Formula; System; Theory; Remark; C_Q(¹¹⁵In) [MHz]
In-Ga-Zn oxide (amorphous, 2:1:3 metal atomic ratio); "In atom (bonded to 6 O; 2.66 Å from the defect) at interstitial H (charge +1; as a hydroxyl; nearest metals Zn at 2.4 Å, Zn at 2.4 Å, In at 2.5 Å, In at 2.6 Å and In at 2.7 Å)"; HSE06 on r²SCAN geometries; "such values missed their lab check, which had only other elements; a learned potential made the glass"; -158